Calculated properties

1. MgCp2 adsorbed on bare CoSi2(111), ending in a Si-Co-Si trilayer, coverage 0.91 per nm², intact: r²SCAN+rVV10 (remark: partly dissociated, with a bond stretched by over 18%) shortest bond from adsorbate Mg to surface Si 2.86 Å, shortest bond from adsorbate Mg to surface Co 2.52 Å, shortest bond from adsorbate C to surface Co 2.20 Å, shortest bond from adsorbate C to surface Si 2.08 Å, shortest bond from adsorbate H to surface Co 1.72 Å, largest change in Mg-C bond length on adsorption 1.193 Å